DFT results

compound; space group; case; method; energy change ΔE on forming the pair from isolated defects [eV]
Ti3Hf3TeS5Se6; P31m, no. 157; dopants close together; r2SCAN+D3(BJ); -0.042